Computed values

Crystal	Symmetry	Case	Theory	Result
orthorhombic BaLaCuS3	Pnma, no. 62	-	DFT (r2SCAN)	electron density-of-states effective mass 1.1 mₑ; Nc at 300 K 2.8e+19 cm⁻³; spacing of the two lowest CBs 0.21 eV; effective mass (holes) 2.0 mₑ; hole DOS effective mass 1.7 mₑ; VB effective density of states at 300 K 5.5e+19 cm⁻³
hexagonal Ba2Pd6As3	P-62m, no. 189	-	DFT (r2SCAN)	zz component of the Ba electric-field-gradient tensor in its principal axis system 0.75 ×10²¹ V/m²; quadrupole asymmetry parameter for barium 0.00; absolute value of the nuclear quadrupole coupling constant of barium 4.30 MHz; highest NQR transition frequency for Ba 2.15 MHz; zz component of the As electric-field-gradient tensor in its principal axis system -5.94 ×10²¹ V/m²; quadrupole asymmetry parameter for arsenic 0.31
U4C2N	R-3m	-	DFT (r2SCAN)	shortest U–C distance 2.48 Å; shortest U–N distance 2.48 Å
tetragonal NdNi9Si2	I41/amd, no. 141	-	DFT (r2SCAN)	bulk resistivity times mean free path along the axis where the product is largest 25.0 ×10⁻¹⁶ Ω m²
orthorhombic SrCaCuSi3	Fmmm, no. 69	-	DFT (r2SCAN)	ε2 at 0.5 eV excluding the intraband (Drude) term 12; ε2 at 0.75 eV excluding the intraband (Drude) term 16; ε2 at 1 eV excluding the intraband (Drude) term 19; ε2 at 1.25 eV excluding the intraband (Drude) term 8.5; ε2 at 1.5 eV excluding the intraband (Drude) term 8.9; ε2 at 2 eV excluding the intraband (Drude) term 14
tetragonal VGaAsO	P4/nmm, no. 129	-	DFT (r2SCAN)	shortest V–O distance 2.06 Å; shortest Ga–As distance 2.51 Å
orthorhombic Sc4PtC2	Cmcm, no. 63	-	DFT (r2SCAN)	bulk resistivity times mean free path along the axis where the product is largest 42.6 ×10⁻¹⁶ Ω m²; transport spin polarization -18 %
tetragonal MgSc3S4	I4/mmm, no. 139	-	DFT (r2SCAN)	DOS at EF 0.36 per eV per atom
half-Heusler HoAuPb	-	-	DFT (r2SCAN)	average Bader volume per Ho atom 17.8 Å³; average Bader volume per Au atom 28.5 Å³; average Bader volume per Pb atom 30.8 Å³
triclinic Pd(AsF6)2	P-1, no. 2	-	r2SCAN+rVV10	average Bader volume per Pd atom 15.6 Å³; average Bader volume per As atom 5.2 Å³; average Bader volume per F atom 13.7 Å³
monoclinic C2H12MoN6O4	P21/m, no. 11	-	r2SCAN+rVV10	average Bader volume per Mo atom 11.5 Å³; average Bader volume per C atom 4.3 Å³; average Bader volume per O atom 18.1 Å³; average Bader volume per N atom 16.6 Å³; average Bader volume per H atom 2.6 Å³
tetragonal SrCa2AuN	P4/mmm, no. 123	-	DFT (r2SCAN)	K0 54 GPa
orthorhombic LiInTeSe	I212121, no. 24	-	r2SCAN+rVV10	energy separation between the two highest valence bands 0.00 eV
trigonal CaAlIrO6	P-31c, no. 163	-	DFT (r2SCAN)	bulk resistivity times mean free path along the axis where the product is largest 367 ×10⁻¹⁶ Ω m²
Sc2V2Ge2C	I4/mmm	-	DFT (r2SCAN)	elastic tensor component C11 273 GPa; elastic tensor component C12 48.8 GPa; elastic tensor component C13 45.8 GPa; elastic tensor component C33 258 GPa; elastic tensor component C44 58.2 GPa; elastic tensor component C66 92.9 GPa
La5Ge3Se	P63/mcm	-	DFT (r2SCAN)	bulk resistivity times mean free path along the axis where the product is largest 66.4 ×10⁻¹⁶ Ω m²; transport spin polarization 79 %
Ba3Bi2O7	I4/mmm	-	DFT (r2SCAN)	average Bader charge of Ba 1.58 e; average Bader charge of Bi 2.20 e; average Bader charge of O -1.31 e
cubic Rb2CuFeCl6	Fm-3m, no. 225	-	r2SCAN+U	number of 4p electrons per rubidium atom in filled states 6.0; occupied Rb 4p band center relative to the valence band maximum -10.12 eV; number of 3d electrons per copper atom in filled states 9.7; occupied Cu 3d band center relative to the valence band maximum -1.15 eV; number of 3d electrons per iron atom in filled states 5.9; occupied Fe 3d band center relative to the valence band maximum -6.53 eV
tetragonal Ag5Zn4Ga	P4/mmm, no. 123	-	DFT (r2SCAN)	unscreened Drude plasma energy 8.25 eV; unscreened plasma energy (minimum over polarisation directions) 7.69 eV; lowest plasmon energy ħω_pl 10.93 eV; plasmonic quality factor −ε1/ε2 at 633 nm 1.1; solar absorptance of an opaque sample 20 %; VLT (10 nm film) 27 %
TiP-type HfP	-	-	DFT (r2SCAN)	elastic tensor component C11 232 GPa; elastic tensor component C12 103 GPa; elastic tensor component C13 108 GPa; elastic tensor component C33 275 GPa; elastic tensor component C44 138 GPa
tetragonal FePd6Bi	P4/mmm, no. 123	-	DFT (r2SCAN)	Fe 3d contribution to N(EF) in states per eV per Fe atom 0.46; Pd 4d contribution to N(EF) in states per eV per Pd atom 0.31; Bi 6s contribution to N(EF) in states per eV per Bi atom 0.026; Bi 6p contribution to N(EF) in states per eV per Bi atom 0.34
orthorhombic GaOF	Pmmn, no. 59	-	r2SCAN+rVV10	electron effective mass 0.38 mₑ
rhombohedral BaPdPtAl	R3m, no. 160	-	DFT (r2SCAN)	DOS at EF with SOC 0.41 per eV per atom
tetragonal RhPt5Zn4	P4/mmm, no. 123	-	DFT (r2SCAN)	E_f -0.50 eV/atom
Li4FeTeO6	C2	-	hybrid DFT (HSE06)	highest Fe on-site moment magnitude within atom-centered spheres 3.46 μB
monoclinic C12H6N2O2S2	P21/c, no. 14	-	hybrid DFT (HSE06)	calculated band-gap energy 1.61 eV
orthorhombic CsCdHSe2	Cmme, no. 67	-	r2SCAN + SOC	spin splitting of the valence band 0.00 meV; valence-band spin-splitting constant 0.00 eV Å; conduction band spin-splitting energy 0.00 meV; spin-splitting coefficient αCB 0.00 eV Å
Ge4SbTe5	Immm	-	r2SCAN+rVV10	number of 4s electrons per germanium atom in filled states 1.9; EF-referenced center of mass of the occupied Ge 4s partial DOS -7.96 eV; number of 4p electrons per germanium atom in filled states 2.2; number of 5s electrons per antimony atom in filled states 1.9; EF-referenced center of mass of the occupied Sb 5s partial DOS -9.38 eV; number of 5p electrons per antimony atom in filled states 3.0
BaRhPuO6	P-31c	-	DFT (r2SCAN)	average volume per atom 15.9 Å^3/atom
triclinic NiVF6	P-1, no. 2	-	r2SCAN+U	electron effective mass 35.00 mₑ
Th2NpN5	C2/c	237Np Mössbauer spectrum	DFT (r2SCAN)	Np Mössbauer isomer shift with respect to NpAl2 -65 mm/s
monoclinic PdAg4Au3	C2/m, no. 12	-	DFT (r2SCAN)	number of 4d electrons per palladium atom in filled states 9.5; EF-referenced center of mass of the occupied Pd 4d partial DOS -2.16 eV; number of 4d electrons per silver atom in filled states 9.9; EF-referenced center of mass of the occupied Ag 4d partial DOS -4.67 eV; number of 5d electrons per gold atom in filled states 9.8; EF-referenced center of mass of the occupied Au 5d partial DOS -4.31 eV